- step in which adsorbed CH2CHCH2O and adsorbed O react to give adsorbed CH2CHCHO and adsorbed OH on Ru(0001): harmonic transition-state theory on optB88-vdW//rev-vdW-DF2 (remark: the same calculation in rev-vdW-DF2 missed its lab check on barriers) lg(k_f/s⁻¹) at 200 °C, site-normalised, unit coverages -2.8, lg(k_f/s⁻¹) at 300 °C, site-normalised, unit coverages 0.1, lg(k_f/s⁻¹) at 400 °C, site-normalised, unit coverages 2.1, log10 of the reverse rate constant in s⁻¹ at 300 °C, per site at unit coverages 1.7